RPBE//rev-vdW-DF2 gives the reaction Ta(N(CH3)2)N* + H* → TaN* + HN(CH3)2* on N-terminated ε-TaN(10-11) (remark: this method puts whole depositions too far uphill) a ΔE<sub>r</sub> (each adsorbed species calculated separately) of 1.10 eV.
ωB97M-V//ωB97X-D3(BJ) gives dissociative electron capture by CrCl to give Cr + Cl⁻ in the gas phase (remark: not checked against measurements) a thermochemical threshold E<sub>th</sub>(0 K) of 0.33 eV.